beta-NaGaO₂
functional: r²SCAN
spontaneous polarisation: 74.1 μC/cm²
switching barrier upper bound: 83.7 meV/atom
polar well depth upper bound: 83.7 meV/atom
ideal switching field upper bound: 31.1 MV/cm
non-polar reference's energy above the crystal: 83.7 meV/atom

TiF4 (C2/c), at 300 K
functional: r²SCAN+rVV10
lattice thermal conductivity: 1.5 W/(m K)
isotopically pure lattice thermal conductivity: 1.5 W/(m K)
lattice thermal conductivity in 100 nm grains: 1.4 W/(m K)
lattice thermal diffusivity: 0.60 mm²/s
isochoric heat capacity: 2.55 MJ/(m³ K)
heat capacity weighted anharmonic linewidth percent of frequency: 5.3